r²SCAN+rVV10 run on Pt (111) on top of rutile-type SnO₂ (100) finished: equilibrium interfacial distance d_0 = 1.85 angstrom
r²SCAN+rVV10 run on Rh(111) on Ca-ended CaSnO3(010) (orthorhombic perovskite structure) finished: equilibrium interfacial distance d_0 = 2.32 angstrom
r²SCAN+rVV10 run on Ga (010) on top of bixbyite-type Sc₂O₃ (110) finished: equilibrium interfacial distance d_0 = 1.95 angstrom
r²SCAN+rVV10 run on CoAl (110) on top of β-YF3-type YF₃ (111) finished: equilibrium interfacial distance d_0 = 1.93 angstrom
r²SCAN+rVV10 run on Mo (110) on top of zircon-type ZrSiO₄ (101) finished: equilibrium interfacial distance d_0 = 2.15 angstrom
r²SCAN+rVV10 run on Au(111) on HfSiO4(100) (zircon structure) finished: equilibrium interfacial distance d_0 = 2.23 angstrom
r²SCAN+rVV10 run on Mo (110) on top of ZrO₂ (101) (tetragonal zirconia type) finished: equilibrium interfacial distance d_0 = 1.51 angstrom
r²SCAN+rVV10 run on Cr (110) on top of HfO₂ (100) (polar orthorhombic hafnia type) finished: equilibrium interfacial distance d_0 = 1.54 angstrom